First-principles data

Calculations on As2S3IBr2 in P1 with r²SCAN+D4 yield a magnetization M of 0.00 Bohr magnetons per atom.